Calculated properties

RhCo3 (Cmmm, No. 65), (010) plane strained biaxially by -0.8% by GGA-PBE -> lattice constant a 5.099 Å, lattice constant b 7.239 Å, lattice constant c 2.565 Å, density 9.814 g/cm³, mean distance to the nearest neighbour 2.549 Å, shortest distance from Co to its first shell of neighbours 2.549 Å
W3Cu2Al4 (C222, No. 21) by MACE-MPA-0 (machine-learned potential) -> volume 14.5 Å³ per atom
Sc2Si2O7 (P2_1/m, No. 11) by GGA-PBEsol -> static permittivity 13.6
CrTaS2Se2 (P3m1), +1.5% biaxial strain in the (0001) plane by rev-vdW-DF2 -> density of states within about 0.2 eV of the Fermi level 0.575 states/eV per atom, energy relative to the unstrained cell 5.596 meV/atom, mean in-plane stress, positive in tension 3.090 GPa